Calculated properties

At the HSE06 + SOC level, holes in AuGaO2 in R-3m shows a Seebeck coefficient S at T = 900 K and doping concentration 1e+18 cm⁻³ of 598 μV/K, a Seebeck coefficient S at T = 900 K and doping concentration 1e+19 cm⁻³ of 542 μV/K, a Seebeck coefficient S at T = 900 K and doping concentration 1e+20 cm⁻³ of 349 μV/K and a Seebeck coefficient S at T = 900 K and doping concentration 1e+21 cm⁻³ of 173 μV/K.